Rb3NaV2Cl9 in C2/m | HSE | calculated Eg (direct): 0.54 eV
glassy Sn₀.₃₃₃₃O₀.₆₆₆₇, Ni-for-Sn substitution (Ni_Sn), average over sites | HSE (remark: this method missed its lab check; a learned potential made the glass; often inside a band) | vertical defect level above Ev, charge state -1 to -2: 2.93 eV | -1 → -2 charge transition level below the conduction band bottom, atoms fixed in the relaxed structure of charge state -1: -0.62 eV
Ac₃Al₂CrO₉ in P-3m1, No. 164 | r²SCAN + SOC | magnetic anisotropy energy density: 0.0049 MJ/m³
Na₃Cd₂AuO₆ in C2/m, No. 12, 197Au Mössbauer spectroscopy | r²SCAN | ΔEQ(Au): -0.27 mm/s | Vzz(Au): -2.58 ×10²¹ V/m² | EFG asymmetry (Au): 0.06